First-principles data

formula & space group & theory & remark & result \\
\hline
Ca$_{9}$FeO$_{10}$ & R-3m, No. 166 & r2SCAN+U & the magnetic order is undecided & maximum magnetic moment on an individual atom 3.56 μB; volume magnetization μ$_{0M}$ 0.17 T; ferromagnetic stabilization energy relative to the lowest competing magnetic order 0.0 meV per magnetic atom \\
As$_{4}$GeTe$_{7}$ & P-3m1, No. 164 & evGW0 & - & calculated E$_{g}$ 0.4 eV \\